Computed values

K3BrCl2F6 [C2/m] by LDA (remark: doubtful: it includes the strain energy of another functional's geometry) -> energy of mixing from KClF2 and KBrF2 in the C2/m structure 1.722 meV/atom